First-principles data

Within r²SCAN+rVV10, the ligand transfer O* + CH3COCl → O-CO(CH3)* + Cl*, which hands Cl to a top Zn atom (originally bonded to 3 O) on ZnO(10-10) (wurtzite, P6_3mc, bare surface) (1.34 nm² surface cell) is found to have a new chlorine–zinc bond length in the product of 2.40 angstrom and a new carbon–oxygen bond length in the product of 1.30 angstrom.